Relaxed structures from a DFT study of these cases:
- a 2-atom W cluster on bare C54-TiSi2(001)
- a single W adatom on bare C54-TiSi2(001)
- a 3-atom W cluster on bare C54-TiSi2(001)
- a 4-atom W cluster on bare C54-TiSi2(001)
- a 5-atom W cluster on bare C54-TiSi2(001)
- a 6-atom W cluster on bare C54-TiSi2(001)

They can include metastable forms and reference structures, such as a clean host or a free molecule. Learned potentials proposed many of the starting structures, and made any amorphous part.

A slab (Si64Ti32W5), relaxed in PBEsol with the first 48 atoms held:
101
Lattice="12.5473 0 0 -1.763 12.492 0 0 0 25" pbc="T T F"
Si 4.962 0.254 2
Ti 2.242 0.781 2
Si 12.07 1.307 2
Si 9.447 1.816 2
Ti 6.727 2.342 2
Si 4.008 2.869 2
Si 1.384 3.377 2
Ti 11.212 3.904 2
Si 8.493 4.43 2
Si 5.869 4.938 2
Ti 3.15 5.465 2
Si 0.43 5.992 2
Si 10.354 6.5 2
Ti 7.634 7.027 2
Si 4.915 7.553 2
Si 2.292 8.062 2
Ti -0.428 8.588 2
Si 9.4 9.115 2
Si 6.776 9.623 2
Ti 4.057 10.15 2
Si 1.338 10.676 2
Si -1.286 11.184 2
Ti 8.542 11.711 2
Si 5.822 12.238 2
Ti 0 0 4.127
Si 9.828 0.527 4.127
Si 7.204 1.035 4.127
Ti 4.485 1.562 4.127
Si 1.765 2.088 4.127
Si 11.689 2.596 4.127
Ti 8.97 3.123 4.127
Si 6.25 3.65 4.127
Si 3.627 4.158 4.127
Ti 0.907 4.684 4.127
Si 10.735 5.211 4.127
Si 8.111 5.719 4.127
Ti 5.392 6.246 4.127
Si 2.673 6.773 4.127
Si 0.049 7.281 4.127
Ti 9.877 7.807 4.127
Si 7.158 8.334 4.127
Si 4.534 8.842 4.127
Ti 1.814 9.369 4.127
Si -0.905 9.896 4.127
Si 9.019 10.404 4.127
Ti 6.299 10.93 4.127
Si 3.58 11.457 4.127
Si 0.956 11.965 4.127
Ti 6.274 0 6.201
Si 3.537 0.559 6.273
Si 0.907 1.041 6.256
Ti 10.755 1.571 6.326
Si 8.037 2.127 6.274
Si 5.387 2.628 6.279
Ti 2.684 3.107 6.287
Si -0.024 3.659 6.26
Si 9.886 4.189 6.259
Ti 7.186 4.701 6.304
Si 4.48 5.201 6.307
Si 1.849 5.692 6.265
Ti -0.882 6.246 6.271
Si 8.934 6.8 6.265
Si 6.305 7.291 6.306
Ti 3.598 7.791 6.304
Si 0.898 8.303 6.259
Si 10.808 8.832 6.26
Ti 8.101 9.385 6.287
Si 5.397 9.864 6.279
Si 2.747 10.365 6.273
Ti 0.03 10.921 6.326
Si 9.877 11.451 6.256
Si 7.247 11.933 6.273
Si 5.818 1.27 8.265
Si 4.965 11.224 8.266
Si 11.253 0.073 8.377
Ti 8.456 0.755 8.374
Ti 0.386 2.355 8.377
Si 10.196 3.037 8.378
Si 2.203 4.447 8.373
Si -0.414 4.879 8.37
Ti 9.44 5.527 8.401
Si 6.684 6.075 8.413
Si 4.098 6.417 8.414
Ti 1.342 6.965 8.401
Si 11.197 7.613 8.37
Si 8.579 8.044 8.374
Si 0.586 9.455 8.378
Ti 10.398 10.136 8.376
Ti 2.328 11.737 8.373
Si -0.469 12.418 8.377
Si 3.047 1.919 8.535
Si 7.645 3.52 8.533
Ti 4.962 3.843 8.483
Ti 5.822 8.65 8.483
Si 3.137 8.973 8.53
Si 7.738 10.574 8.535
W 4.537 0.895 10.304
W 7.07 1.792 10.282
W 3.713 10.7 10.281
W 6.247 11.596 10.304
W 6.273 -0.001 11.804

A slab (Si64Ti32W6, net moment 1.7 μB), relaxed in r2SCAN+rVV10 with the first 48 atoms held:
102
Lattice="12.5473 0 0 -1.763 12.492 0 0 0 25" pbc="T T F"
Si 4.962 0.254 2
Ti 2.242 0.781 2
Si 12.07 1.307 2
Si 9.447 1.816 2
Ti 6.727 2.342 2
Si 4.008 2.869 2
Si 1.384 3.377 2
Ti 11.212 3.904 2
Si 8.493 4.43 2
Si 5.869 4.938 2
Ti 3.15 5.465 2
Si 0.43 5.992 2
Si 10.354 6.5 2
Ti 7.634 7.027 2
Si 4.915 7.553 2
Si 2.292 8.062 2
Ti -0.428 8.588 2
Si 9.4 9.115 2
Si 6.776 9.623 2
Ti 4.057 10.15 2
Si 1.338 10.676 2
Si -1.286 11.184 2
Ti 8.542 11.711 2
Si 5.822 12.238 2
Ti 0 0 4.127
Si 9.828 0.527 4.127
Si 7.204 1.035 4.127
Ti 4.485 1.562 4.127
Si 1.765 2.088 4.127
Si 11.689 2.596 4.127
Ti 8.97 3.123 4.127
Si 6.25 3.65 4.127
Si 3.627 4.158 4.127
Ti 0.907 4.684 4.127
Si 10.735 5.211 4.127
Si 8.111 5.719 4.127
Ti 5.392 6.246 4.127
Si 2.673 6.773 4.127
Si 0.049 7.281 4.127
Ti 9.877 7.807 4.127
Si 7.158 8.334 4.127
Si 4.534 8.842 4.127
Ti 1.814 9.369 4.127
Si -0.905 9.896 4.127
Si 9.019 10.404 4.127
Ti 6.299 10.93 4.127
Si 3.58 11.457 4.127
Si 0.956 11.965 4.127
Si 5.473 2.547 6.208
Ti 2.679 3.12 6.185
Si -0.059 3.707 6.245
Ti 7.184 4.72 6.239
Ti 8.08 9.373 6.24
Si 9.858 11.42 6.247
Ti 6.283 0.007 6.316
Si 3.575 0.509 6.299
Si 0.921 1.004 6.29
Ti 10.743 1.567 6.34
Si 8.06 2.081 6.273
Si 9.9 4.177 6.288
Si 4.441 5.244 6.289
Si 1.827 5.74 6.285
Ti 11.652 6.257 6.257
Si 8.927 6.81 6.281
Si 6.316 7.28 6.306
Si 0.905 8.307 6.291
Si 10.821 8.812 6.276
Si 5.352 9.92 6.292
Si 2.722 10.415 6.312
Si 7.235 11.943 6.299
Ti 3.622 7.795 6.375
Ti 0.011 10.928 6.36
Si 2.209 4.366 8.248
Si 3.145 1.86 8.261
Ti 0.421 2.398 8.33
Si 7.769 3.44 8.282
Ti 4.976 3.816 8.308
Si 11.261 0.023 8.358
Ti 8.562 0.791 8.413
Ti 9.386 5.539 8.437
Si 6.759 6.055 8.434
Si 11.177 7.55 8.419
Si 8.51 8.121 8.404
Ti 5.811 8.591 8.429
Si 3.074 9.248 8.424
Si 0.521 9.435 8.404
Ti 10.369 10.107 8.396
Si 7.635 10.624 8.433
Si 10.251 3.058 8.497
Si -0.547 5.107 8.49
Ti 1.41 6.96 8.485
Si 5.021 11.129 8.454
Ti 2.185 11.754 8.501
Si -0.528 12.34 8.62
Si 5.95 1.017 8.697
Si 4.117 6.414 8.726
W 4.449 2.249 10.349
W 6.96 2.646 10.344
W 0.839 4.001 10.283
W 1.935 1.74 10.371
W 3.267 4.564 10.426
W 5.839 4.876 10.445

A slab (Si64Ti32W6), relaxed in r2SCAN+rVV10 with the first 48 atoms held:
102
Lattice="12.5473 0 0 -1.763 12.492 0 0 0 25" pbc="T T F"
Si 4.962 0.254 2
Ti 2.242 0.781 2
Si 12.07 1.307 2
Si 9.447 1.816 2
Ti 6.727 2.342 2
Si 4.008 2.869 2
Si 1.384 3.377 2
Ti 11.212 3.904 2
Si 8.493 4.43 2
Si 5.869 4.938 2
Ti 3.15 5.465 2
Si 0.43 5.992 2
Si 10.354 6.5 2
Ti 7.634 7.027 2
Si 4.915 7.553 2
Si 2.292 8.062 2
Ti -0.428 8.588 2
Si 9.4 9.115 2
Si 6.776 9.623 2
Ti 4.057 10.15 2
Si 1.338 10.676 2
Si -1.286 11.184 2
Ti 8.542 11.711 2
Si 5.822 12.238 2
Ti 0 0 4.127
Si 9.828 0.527 4.127
Si 7.204 1.035 4.127
Ti 4.485 1.562 4.127
Si 1.765 2.088 4.127
Si 11.689 2.596 4.127
Ti 8.97 3.123 4.127
Si 6.25 3.65 4.127
Si 3.627 4.158 4.127
Ti 0.907 4.684 4.127
Si 10.735 5.211 4.127
Si 8.111 5.719 4.127
Ti 5.392 6.246 4.127
Si 2.673 6.773 4.127
Si 0.049 7.281 4.127
Ti 9.877 7.807 4.127
Si 7.158 8.334 4.127
Si 4.534 8.842 4.127
Ti 1.814 9.369 4.127
Si -0.905 9.896 4.127
Si 9.019 10.404 4.127
Ti 6.299 10.93 4.127
Si 3.58 11.457 4.127
Si 0.956 11.965 4.127
Ti 2.697 3.141 6.188
Si -0.107 3.747 6.181
Si 6.312 7.32 6.249
Ti 8.091 9.361 6.221
Si 3.556 0.502 6.283
Si 0.949 1.002 6.266
Ti 10.756 1.53 6.344
Si 8.053 2.056 6.27
Si 5.439 2.54 6.255
Si 9.904 4.15 6.29
Ti 7.187 4.683 6.329
Si 4.482 5.233 6.317
Si 1.817 5.765 6.278
Ti 11.645 6.264 6.27
Si 8.934 6.793 6.297
Si 0.908 8.328 6.295
Si 10.836 8.813 6.266
Si 5.35 9.939 6.281
Si 2.719 10.44 6.283
Si 9.852 11.429 6.28
Si 7.249 11.903 6.304
Ti 4.513 12.49 6.272
Ti 3.624 7.817 6.363
Ti -0.006 10.946 6.371
Si 3.133 1.862 8.238
Ti 0.504 2.52 8.21
Si 2.28 4.458 8.25
Ti 8.585 0.745 8.44
Si 10.03 2.913 8.423
Si 7.589 3.157 8.405
Ti 4.935 3.798 8.361
Ti 9.43 5.473 8.421
Si 6.707 6.239 8.36
Si 11.166 7.596 8.418
Si 8.526 8.125 8.426
Ti 5.783 8.633 8.401
Si 3.102 9.332 8.386
Si 0.567 9.484 8.391
Ti 10.373 10.071 8.403
Si 7.623 10.508 8.442
Si 4.993 11.21 8.429
Ti 1.505 7.035 8.488
Ti 2.192 11.781 8.471
Si 9.235 12.323 8.49
Si 5.935 1.101 8.614
Si -0.462 5.3 8.577
Si 4.191 6.368 8.645
Si -0.674 12.385 8.659
W 11.583 1.711 9.996
W 1.899 1.678 10.346
W 4.347 2.139 10.319
W 0.896 4.055 10.297
W 10.873 4.074 10.374
W 3.402 4.464 10.4

A slab (Si64Ti32W6), relaxed in r2SCAN+rVV10 with the first 48 atoms held:
102
Lattice="12.5473 0 0 -1.763 12.492 0 0 0 25" pbc="T T F"
Si 4.962 0.254 2
Ti 2.242 0.781 2
Si 12.07 1.307 2
Si 9.447 1.816 2
Ti 6.727 2.342 2
Si 4.008 2.869 2
Si 1.384 3.377 2
Ti 11.212 3.904 2
Si 8.493 4.43 2
Si 5.869 4.938 2
Ti 3.15 5.465 2
Si 0.43 5.992 2
Si 10.354 6.5 2
Ti 7.634 7.027 2
Si 4.915 7.553 2
Si 2.292 8.062 2
Ti -0.428 8.588 2
Si 9.4 9.115 2
Si 6.776 9.623 2
Ti 4.057 10.15 2
Si 1.338 10.676 2
Si -1.286 11.184 2
Ti 8.542 11.711 2
Si 5.822 12.238 2
Ti 0 0 4.127
Si 9.828 0.527 4.127
Si 7.204 1.035 4.127
Ti 4.485 1.562 4.127
Si 1.765 2.088 4.127
Si 11.689 2.596 4.127
Ti 8.97 3.123 4.127
Si 6.25 3.65 4.127
Si 3.627 4.158 4.127
Ti 0.907 4.684 4.127
Si 10.735 5.211 4.127
Si 8.111 5.719 4.127
Ti 5.392 6.246 4.127
Si 2.673 6.773 4.127
Si 0.049 7.281 4.127
Ti 9.877 7.807 4.127
Si 7.158 8.334 4.127
Si 4.534 8.842 4.127
Ti 1.814 9.369 4.127
Si -0.905 9.896 4.127
Si 9.019 10.404 4.127
Ti 6.299 10.93 4.127
Si 3.58 11.457 4.127
Si 0.956 11.965 4.127
Si 0.98 0.941 6.22
Ti 2.693 3.125 6.216
Si -0.101 3.737 6.223
Ti 6.29 0.016 6.294
Si 3.581 0.497 6.297
Si 8.062 2.075 6.271
Si 5.438 2.559 6.287
Si 9.897 4.13 6.314
Ti 7.174 4.698 6.347
Si 4.441 5.255 6.281
Si 1.813 5.751 6.296
Ti 11.642 6.246 6.275
Si 8.93 6.802 6.276
Si 6.302 7.332 6.25
Ti 3.606 7.828 6.311
Si 0.89 8.329 6.32
Si 10.835 8.806 6.28
Ti 8.093 9.373 6.255
Si 5.346 9.937 6.274
Si 2.741 10.417 6.305
Ti 0.027 10.898 6.289
Si 9.861 11.441 6.295
Si 7.258 11.934 6.281
Ti 10.775 1.556 6.375
Ti 0.533 2.358 8.21
Si 3.147 1.834 8.292
Si 2.183 4.401 8.296
Ti 8.595 0.758 8.415
Si 7.662 3.18 8.396
Ti 4.856 3.886 8.398
Ti 9.323 5.48 8.386
Si 6.613 6.22 8.368
Si 11.136 7.543 8.411
Si 8.528 8.06 8.41
Ti 5.825 8.661 8.42
Si 3.106 9.218 8.409
Si 0.56 9.566 8.441
Ti 10.34 10.071 8.429
Si 7.641 10.655 8.409
Si 5.039 11.194 8.397
Ti 1.388 6.977 8.51
Ti 2.268 11.775 8.5
Si -0.408 12.009 8.533
Si 9.418 12.479 8.529
Si 5.928 1.177 8.58
Si 10.168 3.037 8.608
Si -0.583 5.156 8.568
Si 4.068 6.614 8.563
W 11.714 1.805 10.146
W 1.773 1.291 10.286
W 4.389 2.231 10.344
W 0.802 3.902 10.324
W 3.4 4.901 10.323
W 2.632 3.095 11.821

A slab (Si64Ti32W6), relaxed in r2SCAN+rVV10 with the first 48 atoms held:
102
Lattice="12.5473 0 0 -1.763 12.492 0 0 0 25" pbc="T T F"
Si 4.962 0.254 2
Ti 2.242 0.781 2
Si 12.07 1.307 2
Si 9.447 1.816 2
Ti 6.727 2.342 2
Si 4.008 2.869 2
Si 1.384 3.377 2
Ti 11.212 3.904 2
Si 8.493 4.43 2
Si 5.869 4.938 2
Ti 3.15 5.465 2
Si 0.43 5.992 2
Si 10.354 6.5 2
Ti 7.634 7.027 2
Si 4.915 7.553 2
Si 2.292 8.062 2
Ti -0.428 8.588 2
Si 9.4 9.115 2
Si 6.776 9.623 2
Ti 4.057 10.15 2
Si 1.338 10.676 2
Si -1.286 11.184 2
Ti 8.542 11.711 2
Si 5.822 12.238 2
Ti 0 0 4.127
Si 9.828 0.527 4.127
Si 7.204 1.035 4.127
Ti 4.485 1.562 4.127
Si 1.765 2.088 4.127
Si 11.689 2.596 4.127
Ti 8.97 3.123 4.127
Si 6.25 3.65 4.127
Si 3.627 4.158 4.127
Ti 0.907 4.684 4.127
Si 10.735 5.211 4.127
Si 8.111 5.719 4.127
Ti 5.392 6.246 4.127
Si 2.673 6.773 4.127
Si 0.049 7.281 4.127
Ti 9.877 7.807 4.127
Si 7.158 8.334 4.127
Si 4.534 8.842 4.127
Ti 1.814 9.369 4.127
Si -0.905 9.896 4.127
Si 9.019 10.404 4.127
Ti 6.299 10.93 4.127
Si 3.58 11.457 4.127
Si 0.956 11.965 4.127
Si 9.886 11.501 6.068
Si 8.056 2.1 6.247
Si 4.457 5.162 6.238
Si 0.937 8.329 6.25
Si 5.343 9.877 6.231
Si 3.582 0.483 6.292
Si 0.908 0.972 6.339
Si 5.43 2.508 6.276
Ti 2.701 3.072 6.264
Si -0.061 3.675 6.291
Si 9.866 4.218 6.278
Ti 7.138 4.708 6.333
Si 1.787 5.661 6.28
Si 6.269 7.324 6.341
Ti 3.561 7.742 6.259
Ti 8.057 9.352 6.254
Si 2.824 10.411 6.29
Ti 0.047 10.929 6.253
Ti 4.566 12.449 6.336
Ti 10.788 1.557 6.351
Ti 11.603 6.356 6.428
Si 8.851 6.851 6.351
Si 10.698 9.04 6.366
Si 7.315 11.913 6.365
Ti 8.552 0.864 8.346
Ti 4.855 3.798 8.333
W -0.196 9.243 8.33
Si 3.064 1.651 8.365
Ti 0.371 2.269 8.444
Si 10.222 3.016 8.437
Si 7.615 3.261 8.353
Si 2.152 4.364 8.381
Si 3.918 6.191 8.389
Ti 1.381 6.94 8.407
Ti 5.011 8.624 8.372
Si 2.407 9.181 8.36
Ti 9.376 10.995 8.352
Si 5.756 1.331 8.468
Si -0.437 4.774 8.465
Ti 9.293 5.499 8.471
Si 6.329 6.055 8.468
W 9.556 8.177 8.482
Ti 2.253 11.65 8.499
Si -0.481 12.185 8.523
Si 7.317 9.545 8.705
Si 5.017 11.639 8.98
Si 11.514 6.878 9.279
Si 10.827 1.04 9.6
Si 7.613 7.334 9.95
W 7.614 11.555 10.182
Si 0.421 10.888 10.364
W 11.015 9.206 10.515
W 10.456 11.661 10.539
W 8.669 9.456 10.895

A slab (Si64Ti32W6), relaxed in RPBE with the first 48 atoms held:
102
Lattice="12.5473 0 0 -1.763 12.492 0 0 0 25" pbc="T T F"
Si 4.962 0.254 2
Ti 2.242 0.781 2
Si 12.07 1.307 2
Si 9.447 1.816 2
Ti 6.727 2.342 2
Si 4.008 2.869 2
Si 1.384 3.377 2
Ti 11.212 3.904 2
Si 8.493 4.43 2
Si 5.869 4.938 2
Ti 3.15 5.465 2
Si 0.43 5.992 2
Si 10.354 6.5 2
Ti 7.634 7.027 2
Si 4.915 7.553 2
Si 2.292 8.062 2
Ti -0.428 8.588 2
Si 9.4 9.115 2
Si 6.776 9.623 2
Ti 4.057 10.15 2
Si 1.338 10.676 2
Si -1.286 11.184 2
Ti 8.542 11.711 2
Si 5.822 12.238 2
Ti 0 0 4.127
Si 9.828 0.527 4.127
Si 7.204 1.035 4.127
Ti 4.485 1.562 4.127
Si 1.765 2.088 4.127
Si 11.689 2.596 4.127
Ti 8.97 3.123 4.127
Si 6.25 3.65 4.127
Si 3.627 4.158 4.127
Ti 0.907 4.684 4.127
Si 10.735 5.211 4.127
Si 8.111 5.719 4.127
Ti 5.392 6.246 4.127
Si 2.673 6.773 4.127
Si 0.049 7.281 4.127
Ti 9.877 7.807 4.127
Si 7.158 8.334 4.127
Si 4.534 8.842 4.127
Ti 1.814 9.369 4.127
Si -0.905 9.896 4.127
Si 9.019 10.404 4.127
Ti 6.299 10.93 4.127
Si 3.58 11.457 4.127
Si 0.956 11.965 4.127
Ti 2.692 3.136 6.236
Si -0.085 3.728 6.237
Si 3.561 0.498 6.325
Si 0.938 0.99 6.304
Si 8.043 2.065 6.308
Si 5.434 2.543 6.296
Si 9.9 4.152 6.331
Si 4.467 5.243 6.347
Si 1.825 5.766 6.324
Ti 11.646 6.26 6.307
Si 8.93 6.798 6.331
Si 6.32 7.315 6.296
Si 0.899 8.335 6.341
Si 10.83 8.82 6.308
Ti 8.094 9.367 6.261
Si 5.355 9.93 6.319
Si 2.732 10.421 6.328
Si 9.851 11.449 6.327
Si 7.246 11.917 6.33
Ti 4.515 12.488 6.305
Ti 10.754 1.54 6.36
Ti 7.18 4.687 6.351
Ti 3.621 7.81 6.385
Ti 0.006 10.94 6.38
Si 3.141 1.856 8.317
Ti 0.473 2.454 8.302
Si 2.252 4.443 8.33
Ti 4.939 3.825 8.426
Si 6.678 6.198 8.436
Ti 8.574 0.741 8.503
Si 10.057 2.892 8.516
Si 7.6 3.196 8.477
Ti 9.403 5.462 8.491
Si 11.159 7.599 8.492
Si 8.518 8.124 8.494
Ti 5.806 8.64 8.485
Si 3.113 9.28 8.458
Si 0.547 9.527 8.468
Ti 10.366 10.093 8.484
Si 7.658 10.573 8.486
Si 4.994 11.201 8.489
Si 5.925 1.133 8.646
Si -0.48 5.275 8.629
Ti 1.473 7.033 8.58
Ti 2.216 11.767 8.557
Si 9.34 12.459 8.571
Si -0.541 12.289 8.737
Si 4.161 6.416 8.751
W 11.585 1.78 10.25
W 4.374 2.151 10.424
W 0.863 4.065 10.412
W 1.919 1.674 10.472
W 10.827 4.138 10.508
W 3.385 4.489 10.505

A slab (Si64Ti32W6), relaxed in PBEsol with the first 48 atoms held:
102
Lattice="12.5473 0 0 -1.763 12.492 0 0 0 25" pbc="T T F"
Si 4.962 0.254 2
Ti 2.242 0.781 2
Si 12.07 1.307 2
Si 9.447 1.816 2
Ti 6.727 2.342 2
Si 4.008 2.869 2
Si 1.384 3.377 2
Ti 11.212 3.904 2
Si 8.493 4.43 2
Si 5.869 4.938 2
Ti 3.15 5.465 2
Si 0.43 5.992 2
Si 10.354 6.5 2
Ti 7.634 7.027 2
Si 4.915 7.553 2
Si 2.292 8.062 2
Ti -0.428 8.588 2
Si 9.4 9.115 2
Si 6.776 9.623 2
Ti 4.057 10.15 2
Si 1.338 10.676 2
Si -1.286 11.184 2
Ti 8.542 11.711 2
Si 5.822 12.238 2
Ti 0 0 4.127
Si 9.828 0.527 4.127
Si 7.204 1.035 4.127
Ti 4.485 1.562 4.127
Si 1.765 2.088 4.127
Si 11.689 2.596 4.127
Ti 8.97 3.123 4.127
Si 6.25 3.65 4.127
Si 3.627 4.158 4.127
Ti 0.907 4.684 4.127
Si 10.735 5.211 4.127
Si 8.111 5.719 4.127
Ti 5.392 6.246 4.127
Si 2.673 6.773 4.127
Si 0.049 7.281 4.127
Ti 9.877 7.807 4.127
Si 7.158 8.334 4.127
Si 4.534 8.842 4.127
Ti 1.814 9.369 4.127
Si -0.905 9.896 4.127
Si 9.019 10.404 4.127
Ti 6.299 10.93 4.127
Si 3.58 11.457 4.127
Si 0.956 11.965 4.127
Ti 2.695 3.138 6.181
Si -0.094 3.748 6.193
Ti 8.092 9.361 6.227
Si 3.572 0.492 6.275
Si 0.936 0.996 6.262
Ti 10.758 1.533 6.331
Si 8.06 2.061 6.266
Si 5.433 2.541 6.26
Si 9.891 4.156 6.277
Ti 7.184 4.682 6.319
Si 4.486 5.232 6.306
Si 1.81 5.772 6.27
Ti 11.646 6.271 6.258
Si 8.941 6.786 6.288
Si 6.308 7.312 6.251
Si 0.913 8.331 6.295
Si 10.823 8.82 6.265
Si 5.361 9.926 6.275
Si 2.716 10.431 6.285
Si 9.866 11.438 6.28
Si 7.239 11.915 6.292
Ti 4.515 12.485 6.266
Ti 3.624 7.81 6.351
Ti -0.002 10.945 6.353
Si 3.12 1.858 8.219
Ti 0.49 2.495 8.212
Si 2.268 4.443 8.232
Ti 8.571 0.752 8.422
Si 10.049 2.893 8.408
Si 7.591 3.191 8.4
Ti 4.921 3.809 8.355
Ti 9.441 5.453 8.412
Si 6.698 6.202 8.363
Si 11.165 7.59 8.414
Si 8.541 8.09 8.402
Ti 5.803 8.623 8.393
Si 3.112 9.292 8.381
Si 0.55 9.51 8.388
Ti 10.359 10.084 8.393
Si 7.613 10.561 8.412
Si 4.994 11.195 8.41
Si 5.904 1.152 8.544
Si -0.444 5.246 8.496
Ti 1.482 7.027 8.485
Ti 2.212 11.778 8.472
Si 9.271 12.382 8.49
Si 4.154 6.388 8.624
Si -0.596 12.34 8.63
W 11.598 1.744 10.047
W 1.893 1.687 10.337
W 4.336 2.144 10.292
W 0.893 4.066 10.286
W 10.889 4.109 10.338
W 3.385 4.468 10.38

A slab (Si64Ti32W6), relaxed in RPBE with the first 48 atoms held:
102
Lattice="12.5473 0 0 -1.763 12.492 0 0 0 25" pbc="T T F"
Si 4.962 0.254 2
Ti 2.242 0.781 2
Si 12.07 1.307 2
Si 9.447 1.816 2
Ti 6.727 2.342 2
Si 4.008 2.869 2
Si 1.384 3.377 2
Ti 11.212 3.904 2
Si 8.493 4.43 2
Si 5.869 4.938 2
Ti 3.15 5.465 2
Si 0.43 5.992 2
Si 10.354 6.5 2
Ti 7.634 7.027 2
Si 4.915 7.553 2
Si 2.292 8.062 2
Ti -0.428 8.588 2
Si 9.4 9.115 2
Si 6.776 9.623 2
Ti 4.057 10.15 2
Si 1.338 10.676 2
Si -1.286 11.184 2
Ti 8.542 11.711 2
Si 5.822 12.238 2
Ti 0 0 4.127
Si 9.828 0.527 4.127
Si 7.204 1.035 4.127
Ti 4.485 1.562 4.127
Si 1.765 2.088 4.127
Si 11.689 2.596 4.127
Ti 8.97 3.123 4.127
Si 6.25 3.65 4.127
Si 3.627 4.158 4.127
Ti 0.907 4.684 4.127
Si 10.735 5.211 4.127
Si 8.111 5.719 4.127
Ti 5.392 6.246 4.127
Si 2.673 6.773 4.127
Si 0.049 7.281 4.127
Ti 9.877 7.807 4.127
Si 7.158 8.334 4.127
Si 4.534 8.842 4.127
Ti 1.814 9.369 4.127
Si -0.905 9.896 4.127
Si 9.019 10.404 4.127
Ti 6.299 10.93 4.127
Si 3.58 11.457 4.127
Si 0.956 11.965 4.127
Ti 6.285 0.012 6.319
Si 3.574 0.497 6.341
Si 0.967 0.957 6.266
Si 8.051 2.08 6.312
Si 5.439 2.559 6.314
Ti 2.692 3.126 6.266
Si -0.086 3.718 6.268
Si 9.905 4.129 6.346
Si 4.438 5.259 6.31
Si 1.818 5.75 6.341
Ti 11.647 6.238 6.32
Si 8.931 6.788 6.309
Si 6.314 7.314 6.298
Ti 3.606 7.824 6.331
Si 10.827 8.808 6.315
Ti 8.093 9.37 6.299
Si 5.351 9.929 6.31
Si 2.744 10.409 6.348
Ti 0.022 10.907 6.329
Si 9.855 11.454 6.337
Si 7.254 11.949 6.309
Ti 10.775 1.557 6.373
Ti 7.171 4.696 6.36
Si 0.887 8.334 6.359
Ti 0.532 2.365 8.312
Si 3.164 1.841 8.383
Si 2.214 4.412 8.387
Si 7.652 10.705 8.45
Ti 8.596 0.765 8.5
Si 7.675 3.225 8.46
Ti 4.889 3.895 8.455
Ti 9.334 5.459 8.461
Si 6.599 6.165 8.453
Si 11.146 7.552 8.478
Si 8.542 8.016 8.471
Ti 5.857 8.665 8.494
Si 3.119 9.184 8.485
Si 0.546 9.58 8.513
Ti 10.319 10.087 8.49
Si 5.034 11.189 8.457
Si 11.225 0.099 8.612
Si 5.939 1.179 8.616
Si 4.054 6.686 8.633
Ti 1.375 6.983 8.588
Ti 2.274 11.767 8.582
Si -0.419 12.014 8.636
Si 10.208 2.97 8.659
Si -0.579 5.111 8.658
W 1.809 1.306 10.427
W 11.779 1.878 10.364
W 4.469 2.242 10.44
W 3.494 4.933 10.423
W 0.862 3.945 10.465
W 2.733 3.127 11.965

A slab (Si64Ti32W6), relaxed in PBEsol with the first 48 atoms held:
102
Lattice="12.5473 0 0 -1.763 12.492 0 0 0 25" pbc="T T F"
Si 4.962 0.254 2
Ti 2.242 0.781 2
Si 12.07 1.307 2
Si 9.447 1.816 2
Ti 6.727 2.342 2
Si 4.008 2.869 2
Si 1.384 3.377 2
Ti 11.212 3.904 2
Si 8.493 4.43 2
Si 5.869 4.938 2
Ti 3.15 5.465 2
Si 0.43 5.992 2
Si 10.354 6.5 2
Ti 7.634 7.027 2
Si 4.915 7.553 2
Si 2.292 8.062 2
Ti -0.428 8.588 2
Si 9.4 9.115 2
Si 6.776 9.623 2
Ti 4.057 10.15 2
Si 1.338 10.676 2
Si -1.286 11.184 2
Ti 8.542 11.711 2
Si 5.822 12.238 2
Ti 0 0 4.127
Si 9.828 0.527 4.127
Si 7.204 1.035 4.127
Ti 4.485 1.562 4.127
Si 1.765 2.088 4.127
Si 11.689 2.596 4.127
Ti 8.97 3.123 4.127
Si 6.25 3.65 4.127
Si 3.627 4.158 4.127
Ti 0.907 4.684 4.127
Si 10.735 5.211 4.127
Si 8.111 5.719 4.127
Ti 5.392 6.246 4.127
Si 2.673 6.773 4.127
Si 0.049 7.281 4.127
Ti 9.877 7.807 4.127
Si 7.158 8.334 4.127
Si 4.534 8.842 4.127
Ti 1.814 9.369 4.127
Si -0.905 9.896 4.127
Si 9.019 10.404 4.127
Ti 6.299 10.93 4.127
Si 3.58 11.457 4.127
Si 0.956 11.965 4.127
Si 0.967 0.945 6.219
Ti 2.692 3.123 6.211
Si -0.088 3.734 6.223
Ti 6.288 0.011 6.285
Si 3.593 0.491 6.29
Si 8.065 2.079 6.271
Si 5.431 2.56 6.282
Si 9.891 4.133 6.302
Ti 7.174 4.694 6.328
Si 4.451 5.251 6.277
Si 1.806 5.753 6.287
Ti 11.645 6.246 6.274
Si 8.945 6.782 6.261
Si 6.301 7.318 6.253
Ti 3.611 7.824 6.298
Si 0.902 8.325 6.311
Si 10.818 8.813 6.27
Ti 8.092 9.371 6.269
Si 5.36 9.928 6.267
Si 2.733 10.414 6.303
Ti 0.025 10.899 6.285
Si 9.869 11.45 6.29
Si 7.241 11.954 6.269
Ti 10.775 1.561 6.357
Ti 0.543 2.368 8.204
Si 3.142 1.834 8.282
Si 2.198 4.401 8.283
Ti 8.583 0.771 8.41
Si 7.647 3.219 8.387
Ti 4.856 3.881 8.388
Ti 9.344 5.471 8.377
Si 6.612 6.168 8.37
Si 11.166 7.565 8.396
Si 8.558 8.002 8.376
Ti 5.845 8.648 8.399
Si 3.116 9.194 8.401
Si 0.548 9.563 8.423
Ti 10.326 10.089 8.398
Si 7.626 10.717 8.376
Si 5.02 11.175 8.383
Si 11.206 0.045 8.527
Si 5.911 1.182 8.54
Si -0.559 5.106 8.533
Si 4.058 6.624 8.536
Ti 1.388 6.973 8.497
Ti 2.262 11.77 8.492
Si -0.419 12.038 8.509
Si 10.181 3.011 8.569
W 11.748 1.861 10.167
W 1.77 1.309 10.285
W 4.404 2.232 10.322
W 0.834 3.917 10.32
W 3.433 4.901 10.305
W 2.669 3.104 11.805
